{"compound": "hydroxylated m-ZrO2(-111) with 4.5 × 10¹⁴ bridging OH/cm²", "system": "reaction C6H6N* + H2 → aniline + H* at a full inhibitor layer of aniline (bound by aniline + OH* → C6H6N* + H2O; 2.3 per nm²), slab cell with a surface area of 1.33 nm²", "method": "r²SCAN+rVV10", "Bader charge of the reacting Zr atom at the transition state [e]": 2.64, "Bader charge of the reacting N atom at the transition state [e]": -1.25}